Computed values

Ge5Te4Se in I4/mmm was studied in r²SCAN+rVV10, where its nearest-neighbour Ge–Se distance equals 2.80 angstrom and its nearest-neighbour Ge–Te distance equals 2.92 angstrom.
C6H8MnN8O4 in Pnnm was studied in r²SCAN+rVV10 and HSE06 (remark: has imaginary modes), where its high-frequency dielectric constant ε∞ equals 2.44, its vibrational part of the static dielectric constant equals 1.23, its optical refractive index equals 1.56, its refractive index anisotropy (Δn) equals 0.215, its normal-incidence reflectance below the band gap equals 0.048 and its electronic polarizability volume equals 21.9 Å³ per formula unit.
Conduction electrons in ordered In2Se0.5S2.5 in Pmmn was studied in HSE06+SOC, where its absolute Seebeck coefficient S(T = 300 K) at doping level N = 1e+18 cm⁻³ equals -254 μV K⁻¹, its absolute Seebeck coefficient S(T = 300 K) at doping level N = 1e+19 cm⁻³ equals -94 μV K⁻¹ and its absolute Seebeck coefficient S(T = 300 K) at doping level N = 1e+20 cm⁻³ equals -25 μV K⁻¹.
Sc2P3N7 in P-421m was studied in DFT-r2SCAN, where its mean energy of the longitudinal polar phonons equals 82 meV.
Holes in the valence band of Nb3CuO8 in P21/c was studied in r²SCAN+SOC (remark: The undoped crystal's own electrons and holes change the coefficient by 10 μV/K or more up to 10¹⁹ per cm³ at 600 K and up to 10²⁰ at 900 K, and the second set's often at heavier doping and lower temperature too. Those values, of which some even have their sign reversed, hang on the gap, and on giving electrons and holes the same relaxation time. r2SCAN usually makes a gap too narrow. HSE06 gives these bands a gap of 1.76 eV; The holes are so heavy that they may hop rather than move in bands, which the calculation assumes), where its absolute Seebeck coefficient S(T = 600 K) at doping level N = 1e+18 cm⁻³ equals 324 μV K⁻¹, its absolute Seebeck coefficient S(T = 600 K) at doping level N = 1e+19 cm⁻³ equals 584 μV K⁻¹, its absolute Seebeck coefficient S(T = 600 K) at doping level N = 1e+20 cm⁻³ equals 396 μV K⁻¹ and its absolute Seebeck coefficient S(T = 600 K) at doping level N = 1e+21 cm⁻³ equals 196 μV K⁻¹.
Within DFT-r2SCAN, KHoP4O12 in C2/c (remark: without LO-TO splitting) is found to have a highest Γ-point phonon frequency of 1358 cm⁻¹.
Within DFT-HSE06, Na2PdC2 in P-3m1 is found to have a high-frequency dielectric constant ε∞ of 5.49, an optical refractive index of 2.34, a refractive index anisotropy (Δn) of 0.678, a normal-incidence reflectance below the band gap of 0.162 and an electronic polarizability volume of 12.8 Å³ per formula unit.
ZrSr6O8 in Fm-3m (at 600 K) was studied in DFT-r2SCAN, where its Λ_median of heat-carrying phonons equals 22 nm, its median speed of heat-carrying phonons equals 3.3 km/s and its median τph (heat carriers) equals 6.7 ps.